At the harmonic transition-state theory on optB88-vdW//rev-vdW-DF2 level, the reaction Ta(NH3)Cp(CO)3* → Ta(NH3)Cp(CO)2* + CO* on N-terminated ε-TaN(10-11) (remark: the same calculation in rev-vdW-DF2 missed its lab check on barriers; the barrier may be too low, as DFT didn't follow the whole path) shows a log10 of the forward rate constant in s⁻¹ (200 °C) of 8.3, a log10 of the forward rate constant in s⁻¹ (300 °C) of 9.0 and a log10 of the forward rate constant in s⁻¹ (400 °C) of 9.5.

According to harmonic transition-state theory on rev-vdW-DF2, the WO(C$_{6}$H$_{6}$)* fragmentation step giving WO* + C$_{6}$H$_{6}$* on an W(110) slab (remark: this method missed its lab check on barriers; an adsorbate's ring lies on the surface, and has nearly left its metal) has a log10 of the forward rate constant in s⁻¹ (200 °C) of 3.5, a log10 of the forward rate constant in s⁻¹ (300 °C) of 5.3 and a log10 of the forward rate constant in s⁻¹ (400 °C) of 6.5.

At the harmonic transition-state theory on optB88-vdW//rev-vdW-DF2 level, the formation of Ni(CH$_{2}$CHCH$_{2}$)(CH$_{2}$CHCH)* and H* from Ni(CH$_{2}$CHCH$_{2}$)$_{2}$* on the Ni/Si-terminated NiSi(111) slab with N(CH$_{3}$)$_{2}$ preadsorbed at a surface density of 2.6 nm⁻² (1.16 nm² cell) (remark: the same calculation in rev-vdW-DF2 missed its lab check on clean surfaces' barriers; the layer rearranges into a higher form than its reference, and a lower one may exist; may be too fast, as any rise to the separated fragments isn't counted) shows a log10 of the forward rate constant in s⁻¹ (200 °C) of 5.0, a log10 of the forward rate constant in s⁻¹ (300 °C) of 6.2 and a log10 of the forward rate constant in s⁻¹ (400 °C) of 7.1.

At the harmonic transition-state theory on r2SCAN+rVV10//rev-vdW-DF2 level, the reaction CH3CCHC(CH2)O* → CH2C(O)CHC* + CH3* on Al-terminated Ni2Al3(10-11) (remark: the same calculation in rev-vdW-DF2 missed its lab check on barriers) shows a log10 of the forward rate constant in s⁻¹ (200 °C) of 3.4, a log10 of the forward rate constant in s⁻¹ (300 °C) of 5.2, a log10 of the forward rate constant in s⁻¹ (400 °C) of 6.4 and a log10 of the backward rate constant in s⁻¹ (300 °C, per site at unit coverages) of -4.8.